compound  system  functional  remark  result
a-In-Ga-O (cation ratio In:Ga = 1:2)  Ga atom (bonded to 4 O; 2.49 Å from the defect) at interstitial H (charge -1; as H on metal; nearest metals In at 1.8 Å, Ga at 2.3 Å, Ga at 2.5 Å, In at 3.0 Å and In at 3.1 Å)  HSE06 on r2SCAN geometries  such values missed their lab check; a learned potential made the glass; usually not the lowest form at this charge  ⁷¹Ga quadrupole coupling C_Q (eQV_zz/h) 20.4 MHz
a-Ga-Zn-O (cation ratio Ga:Zn = 1:2)  Ga atom (bonded to 4 O; 3.58 Å from the defect) at interstitial H (charge -1; as a hydroxyl; nearest metals Ga at 2.3 Å, Zn at 2.4 Å, Zn at 2.6 Å, Zn at 2.7 Å and Zn at 3.0 Å)  r²SCAN  such values missed their lab check; a learned potential made the glass; metals trap two of the electrons, and in HSE06 such forms are almost never as stable as charge +1; includes a lasting rearrangement of the glass  ⁷¹Ga quadrupole coupling C_Q (eQV_zz/h) -23.6 MHz; quadrupolar asymmetry 0.19
amorphous In-Ga oxide (In:Ga = 2:1)  Ga atom (bonded to 4 O; 3.78 Å from the defect) at an O vacancy (charge +2; the missing O was bonded to 4 In; nearest metals In at 2.3 Å, In at 2.4 Å, In at 2.5 Å, In at 2.8 Å and In at 3.0 Å)  LAK on r2SCAN geometries  such values missed their lab check; a learned potential made the glass  ⁷¹Ga quadrupole coupling C_Q (eQV_zz/h) -9.7 MHz
amorphous phase of In-Ga-Zn-O with 1:4:1 cation stoichiometry  Ga atom (bonded to 5 O; 3.64 Å from the defect) (the higher in coupling of 2 such) at interstitial H (charge +1; as a hydroxyl; nearest metals Ga at 2.4 Å, Ga at 2.4 Å, Ga at 2.8 Å, Zn at 2.9 Å and Ga at 3.0 Å)  HSE06 on r2SCAN geometries  such values missed their lab check; a learned potential made the glass  ⁷¹Ga quadrupole coupling C_Q (eQV_zz/h) -7.8 MHz
a-Ga-Zn-O (cation ratio Ga:Zn = 2:1)  Ga atom (bonded to 4 O at 1.82 to 1.86 Å) (the highest in coupling of 4 such), defect-free, quenched sample 8  r²SCAN  such values missed their lab check; a learned potential made the glass  ⁷¹Ga quadrupole coupling C_Q (eQV_zz/h) 16.9 MHz; quadrupolar asymmetry 0.28
amorphous In-Ga-Zn oxide (In:Ga:Zn = 1:1:2)  Ga atom (bonded to 4 O; 3.87 Å from the defect) at interstitial H (charge -1; as a hydroxyl; nearest metals Zn at 2.5 Å, Ga at 2.5 Å, Zn at 2.6 Å, Ga at 2.7 Å and Zn at 2.8 Å)  HSE06 on r2SCAN geometries  such values missed their lab check; a learned potential made the glass; metals trap two of the electrons, and in HSE06 such forms are almost never as stable as charge +1; includes a lasting rearrangement of the glass; the sign means little, as η is near 1  ⁷¹Ga quadrupole coupling C_Q (eQV_zz/h) -8.6 MHz
a-In-Ga-O (cation ratio In:Ga = 1:5)  Ga atom (neighbours O at 1.90, 1.90, 1.95 and 2.05 Å; H at 1.66 Å; nearest metal Ga at 2.86 Å; 1.66 Å from the defect) at an O vacancy holding two H (charge 0; as two H on metals; the missing O was bonded to 3 Ga; nearest metals Ga at 2.0 Å, Ga at 2.1 Å, Ga at 2.5 Å, Ga at 3.4 Å and In at 3.5 Å)  LAK on r2SCAN geometries  such values missed their lab check; a learned potential made the glass; the sign means little, as η is near 1  ⁷¹Ga quadrupole coupling C_Q (eQV_zz/h) 10.6 MHz; quadrupolar asymmetry 0.98
a-Ga-Zn-O (cation ratio Ga:Zn = 5:1)  Ga atom (bonded to 5 O; 2.57 Å from the defect) at interstitial H (charge +1; as a hydroxyl; nearest metals Ga at 2.4 Å, Ga at 2.4 Å, Ga at 2.6 Å, Zn at 2.7 Å and Zn at 3.1 Å)  r²SCAN  such values missed their lab check; a learned potential made the glass  ⁷¹Ga quadrupole coupling C_Q (eQV_zz/h) 24.3 MHz; quadrupolar asymmetry 0.55
amorphous In-Ga-Zn oxide (In:Ga:Zn = 2:1:3)  Ga atom (bonded to 5 O; 3.63 Å from the defect) at an O vacancy holding one H (charge +1; as H on metal; the missing O was bonded to 1 In and 2 Zn; nearest metals Zn at 1.8 Å, In at 2.0 Å, Zn at 2.6 Å, Zn at 3.4 Å and Zn at 3.4 Å)  LAK on r2SCAN geometries  such values missed their lab check; a learned potential made the glass  ⁷¹Ga quadrupole coupling C_Q (eQV_zz/h) 15.7 MHz
amorphous Ga2O3  Ga atom (bonded to 5 O; 3.33 Å from the defect) at an O vacancy (charge 0; the missing O was bonded to 3 Ga; nearest metals Ga at 1.4 Å, Ga at 1.7 Å, Ga at 2.5 Å, Ga at 3.3 Å and Ga at 3.4 Å)  LAK on r2SCAN geometries  such values missed their lab check; a learned potential made the glass  ⁷¹Ga quadrupole coupling C_Q (eQV_zz/h) 18.4 MHz
amorphous Ga-Zn oxide (Ga:Zn = 1:1)  Ga atom (bonded to 4 O; 3.88 Å from the defect) at interstitial H (charge -1; as H on metal; nearest metals Zn at 1.7 Å, Zn at 1.7 Å, Ga at 3.1 Å, Ga at 3.2 Å and Ga at 3.4 Å)  r²SCAN  such values missed their lab check; a learned potential made the glass; usually not the lowest form at this charge  ⁷¹Ga quadrupole coupling C_Q (eQV_zz/h) 21.8 MHz; quadrupolar asymmetry 0.80
amorphous phase of In-Ga-Zn-O with 2:3:1 cation stoichiometry  Ga atom (bonded to 4 O; 3.70 Å from the defect) at an O vacancy holding two H (charge 0; as two H on metals; the missing O was bonded to 1 In and 2 Ga; nearest metals Ga at 1.8 Å, In at 2.2 Å, Ga at 2.4 Å, Ga at 3.4 Å and Ga at 3.8 Å)  HSE06 on r2SCAN geometries  such values missed their lab check; a learned potential made the glass  ⁷¹Ga quadrupole coupling C_Q (eQV_zz/h) 16.6 MHz
amorphous phase of In-Ga-Zn-O with 1:2:1 cation stoichiometry  Ga atom (bonded to 4 O at 1.81 to 1.90 Å), defect-free, quenched sample 8  HSE06 on r2SCAN geometries  such values missed their lab check; a learned potential made the glass  ⁷¹Ga quadrupole coupling C_Q (eQV_zz/h) -21.6 MHz
a-In-Ga-O (cation ratio In:Ga = 1:1)  Ga atom (bonded to 5 O; 3.67 Å from the defect) at an O vacancy holding two H (charge +2; as one H on metal and a hydroxyl; the missing O was bonded to 2 In and 1 Ga; nearest metals Ga at 1.8 Å, In at 2.3 Å, In at 2.9 Å, In at 3.7 Å and Ga at 3.7 Å)  LAK on r2SCAN geometries  such values missed their lab check; a learned potential made the glass  ⁷¹Ga quadrupole coupling C_Q (eQV_zz/h) -14.0 MHz
amorphous phase of In-Ga-Zn-O with 1:3:6 cation stoichiometry  Ga atom (with a share of the trapped electrons; neighbours O at 1.88, 1.92 and 1.93 Å; nearest metal Zn at 2.51 Å; 1.66 Å from the defect) at an O vacancy holding one H (charge -1; as H on metal; the missing O was bonded to 1 In, 1 Ga and 2 Zn; nearest metals Zn at 1.5 Å, Ga at 1.7 Å, Zn at 2.0 Å, In at 2.6 Å and Ga at 3.5 Å)  LAK on r2SCAN geometries  such values missed their lab check; a learned potential made the glass; metals trap two of the electrons, and in HSE06 such forms are almost never as stable as charge +1  ⁷¹Ga quadrupole coupling C_Q (eQV_zz/h) -22.1 MHz; quadrupolar asymmetry 0.78
amorphous phase of In-Ga-Zn-O with 1:3:2 cation stoichiometry  Ga atom (bonded to 4 O; 3.91 Å from the defect) at interstitial H (charge +1; as a hydroxyl; nearest metals Zn at 2.2 Å, Zn at 2.4 Å, In at 2.6 Å, Zn at 2.6 Å and Ga at 2.9 Å)  LAK on r2SCAN geometries  such values missed their lab check; a learned potential made the glass  ⁷¹Ga quadrupole coupling C_Q (eQV_zz/h) -28.0 MHz
amorphous phase of In-Ga-Zn-O with 3:1:1 cation stoichiometry  Ga atom (bonded to 4 O; 3.92 Å from the defect) at an O vacancy (charge 0; the missing O was bonded to 4 In; nearest metals In at 1.8 Å, In at 2.1 Å, In at 2.4 Å, In at 2.6 Å and In at 3.8 Å)  HSE06 on r2SCAN geometries  such values missed their lab check; a learned potential made the glass; the sign means little, as η is near 1  ⁷¹Ga quadrupole coupling C_Q (eQV_zz/h) -23.6 MHz
amorphous In-Ga oxide (In:Ga = 3:1)  Ga atom (bonded to 4 O at 1.82 to 1.89 Å) (the higher in coupling of 2 such), defect-free, quenched sample 6  r²SCAN  such values missed their lab check; a learned potential made the glass; the sign means little, as η is near 1  ⁷¹Ga quadrupole coupling C_Q (eQV_zz/h) 25.1 MHz; quadrupolar asymmetry 0.93
a-Ga-Zn-O (cation ratio Ga:Zn = 1:5)  Ga atom (with a share of the trapped electrons; neighbours O at 1.91, 1.93 and 1.94 Å; nearest metal Zn at 2.54 Å; 1.44 Å from the defect) at an O vacancy with one H 2.1 Å away (charge -1; as H on metal; the missing O was bonded to 1 Ga and 2 Zn; the metals nearest to the vacant site are Ga at 1.4 Å, Zn at 1.7 Å, Zn at 1.7 Å, Zn at 2.9 Å and Ga at 3.2 Å)  r²SCAN  such values missed their lab check; a learned potential made the glass; metals trap two of the electrons, and in HSE06 such forms are almost never as stable as charge +1  ⁷¹Ga quadrupole coupling C_Q (eQV_zz/h) -21.1 MHz; quadrupolar asymmetry 0.34
amorphous InGaZnO4 cooled from the melt at 3 K/ps  Ga atom (bonded to 4 O at 1.80 to 2.00 Å), defect-free, quenched sample 6  r²SCAN  such values missed their lab check; a learned potential made the glass  ⁷¹Ga quadrupole coupling C_Q (eQV_zz/h) 24.0 MHz; quadrupolar asymmetry 0.71
amorphous phase of In-Ga-Zn-O with 5:1:6 cation stoichiometry  Ga atom (bonded to 4 O; 2.57 Å from the defect) at an O vacancy (charge +2; the missing O was bonded to 3 In and 1 Ga; nearest metals In at 2.4 Å, In at 2.5 Å, Ga at 2.6 Å, In at 2.8 Å and Zn at 3.4 Å)  LAK on r2SCAN geometries  such values missed their lab check; a learned potential made the glass; the sign means little, as η is near 1  ⁷¹Ga quadrupole coupling C_Q (eQV_zz/h) -24.3 MHz